Computed values

[ωB97M-V/SMD//B3LYP-D4] aqueous cleavage of the Si-O bond of Si(OSi(OH)3)2(OH)-OSi(OH)3 (a cluster model of SiO2) by HF with H3O⁺, associative reaction path, 1 M etchant as a preformed complex, 3 added explicit waters (remark: this method missed its lab check): gas-phase electronic energy component of the Gibbs free energy of activation at 25 °C = -140.9 kJ/mol, continuum solvation component of the Gibbs free energy barrier at 25 °C = 119.2 kJ/mol, contribution of the zero-point energy change to the free energy of activation at 25 °C = 20.1 kJ/mol, thermal enthalpy correction to ΔG‡ (excluding ZPE) at 25 °C = -4.5 kJ/mol, -TΔS term in the Gibbs free energy barrier at 25 °C = 69.9 kJ/mol